First-principles data

gas-phase dissociative ionization e⁻ + BMe2(StBu) → BMe2⁺ + StBu + 2 e⁻ by CCSD(T)//ωB97X-D3(BJ) (remark: not checked against measurements) => thermochemical threshold at 0 K 10.60 eV